The point defect Mn(Zr) in monoclinic ZrO2 (charge +2, spin 1/2, about C1 symmetry, nucleus: Mn with 6 O at 1.84 to 2.00 Å, part of the defect and with the most spin) was studied in HSE06 (remark: transition-metal guests' couplings missed their lab check; the ground state is unsure; may be spin-contaminated; the orbital term is left out, and may be large), where its smallest-magnitude principal value of the ⁵⁵Mn hyperfine tensor equals -303 MHz, its manganese-55 hyperfine tensor eigenvalue with the second-largest absolute value equals -347 MHz, its largest-magnitude principal value of the ⁵⁵Mn hyperfine tensor equals -360 MHz and its core-polarization (CP) term of the ⁵⁵Mn isotropic HFCC equals -777 MHz.